First-principles data

[DFT-r2SCAN] TiWMoAl9 (Fmm2, no. 42), zinc incorporated on the aluminum sublattice (ZnAl) (next to 8 Al, 1 Mo, 1 Ti and 2 W), 1 in 27: density of states N(E) averaged over approximately EF ± 0.4 eV = 0.286 states/eV per atom
[DFT-r2SCAN] RuCo3Si4 (P4/mmm): density of states N(E) averaged over approximately EF ± 0.4 eV = 0.648 states/eV per atom